Calculated properties

VCo4Al5 (space group P4/mmm, #123) was studied in PBEsol (remark: without LO-TO splitting), where its highest zone-center phonon frequency equals 417 cm-1.

CuInSn (space group F-43m, #216) was studied in PET-OMAD-S (machine-learned potential) (remark: without LO-TO splitting), where its highest zone-center phonon frequency equals 143 cm-1.

Within PBEsol, LuBiO4 (space group P21/c, #14) (remark: without LO-TO splitting) is found to have a highest zone-center phonon frequency of 637 cm-1.

TaNbW2 (space group Fm-3m, #225) was studied in PET-OMAD-S (machine-learned potential) (remark: without LO-TO splitting), where its highest zone-center phonon frequency equals 227 cm-1.

Within MACE-MPA-0 (machine-learned potential), TaRh2Ni (space group I4/mmm, #139) (remark: without LO-TO splitting) is found to have a highest zone-center phonon frequency of 194 cm-1.

Within PBEsol, Ca2O2Cl3 (space group C2/m) (remark: without LO-TO splitting) is found to have a highest zone-center phonon frequency of 1144 cm-1.

Ti5MoMn6 (space group Immm, #71) was studied in PET-OMat-S (machine-learned potential) (remark: without LO-TO splitting), where its highest zone-center phonon frequency equals 304 cm-1.

Fe8Ni (space group I4/mmm, #139) was studied in EAM (force field) (remark: without LO-TO splitting), where its highest zone-center phonon frequency equals 356 cm-1.

Within SevenNet-l3i5 (machine-learned potential), PdTl2F6 (space group P-3m1, #164) (remark: without LO-TO splitting) is found to have a highest zone-center phonon frequency of 533 cm-1.

Within SevenNet-0 (machine-learned potential), Ti2Nb3N5 (space group I4/mmm) (remark: without LO-TO splitting) is found to have a highest zone-center phonon frequency of 553 cm-1.

Within PBEsol, SrCuInSe3 (space group P21/m, #11) (remark: without LO-TO splitting) is found to have a highest zone-center phonon frequency of 203 cm-1.

CdPbAsP (space group Cc, #9) was studied in PET-OMat-S (machine-learned potential) (remark: without LO-TO splitting), where its highest zone-center phonon frequency equals 272 cm-1.

Within PBEsol, ScZrGa4 (space group Imm2) (remark: without LO-TO splitting) is found to have a highest zone-center phonon frequency of 248 cm-1.

Within r2SCAN, Fe5Ni6Ge (space group Immm, #71) (remark: without LO-TO splitting) is found to have a highest zone-center phonon frequency of 291 cm-1.

WPt12 (space group Im-3) was studied in PBEsol (remark: without LO-TO splitting), where its highest zone-center phonon frequency equals 194 cm-1.

Sc4Bi2O (space group I4/mmm) was studied in r2SCAN (remark: doubtful: it relaxed to a cell whose proportions differ from the given one's by over 8%; without LO-TO splitting), where its highest zone-center phonon frequency equals 518 cm-1.